{"compound": "CaIrGa3", "space_group": "No. 107", "method": "r2SCAN+SOC", "remark": "doubtful: it includes the strain energy of another functional's geometry", "ΔH_f [eV atom⁻¹]": -0.55}
{"compound": "Mo3S5Se", "space_group": "No. 156", "system": "Ta at the Mo position (site 2 of 3), 1/12 substitution", "method": "r2SCAN+rVV10", "substitutional energy [eV]": -0.73}
{"compound": "SrRhAs(11-20) slab", "space_group": "No. 194", "system": "8.3 Å thin film", "method": "r2SCAN+SOC", "remark": "doubtful: it includes the strain energy of another functional's geometry", "surface energy σ [J m-2]": 0.97}
{"compound": "Rb2IrO2F4(110) slab", "space_group": "No. 12", "system": "10.3 Å thin film", "method": "DFT (PBEsol)", "DOS near E_F (about ±0.2 eV) [states/eV per atom]": 0.569, "spin polarization ratio near the Fermi energy [%]": 99.01, "largest single-site spin moment (m_max) [μ_B]": 0.335}
{"compound": "Ta5Mo3", "space_group": "C2/m", "system": "Zr substituting for Ta (site 3 of 3), 1 in 15", "method": "BEEF-vdW", "DOS near E_F (about ±0.4 eV) [states/eV per atom]": 0.864}
{"compound": "wurtzite-derived beryllium silicon nitride", "system": "Cu at the Si position, 1/8 substitution", "method": "TM", "remark": "doubtful: it includes the strain energy of another functional's geometry", "substitutional energy [eV]": 7.73}
{"compound": "Ba2As", "space_group": "No. 225", "method": "HSE06 hybrid DFT", "DOS near E_F (about ±0.4 eV) [states/eV per atom]": 0.544}
{"compound": "La2PdSb2", "space_group": "No. 186", "system": "neutral native Pd interstitial, periodic cell with 40 atoms", "method": "HISS", "DOS near E_F (about ±0.4 eV) [states/eV per atom]": 0.110}
{"compound": "MnFe3", "space_group": "P63/mmc", "method": "MEAM (force field)", "remark": "without LO-TO splitting", "highest optical phonon frequency at Γ [cm⁻¹]": 249}
{"compound": "Sc5Si2Sb", "space_group": "Fmmm", "system": "Lu substituting for Sc (4-fold site), 1 in 20", "method": "optB88-vdW", "remark": "doubtful: it includes the strain energy of another functional's geometry", "substitutional energy [eV]": 0.30}
{"compound": "AgIn8", "space_group": "I4/mmm", "system": "(100) surface, 4.9 Å film", "method": "DFT (PBEsol)", "remark": "doubtful", "DOS near E_F (about ±0.2 eV) [states/eV per atom]": 0.752}
{"compound": "CuNiCo6Al4", "space_group": "No. 139", "method": "HSE06 hybrid DFT", "remark": "doubtful: the cell isn't fully relaxed", "ΔH_f [eV atom⁻¹]": -0.33}